Simulation summary

When CsCl-type LiAu (Pm-3m) is calculated with derived from the RPA on formation and cohesion (on PBEsol's orbitals), the formation energy per Li atom by the RPA is -1.00 eV.
We ran derived from the RPA on formation and cohesion (on PBEsol's orbitals) on Li9Pd2 (C2/m) and found that its formation energy per Li atom by the RPA is -0.23 eV.
When Li9Ge2 (P-1) is calculated with derived from the RPA on formation and cohesion (on PBEsol's orbitals), the formation energy per Li atom by the RPA is -0.34 eV.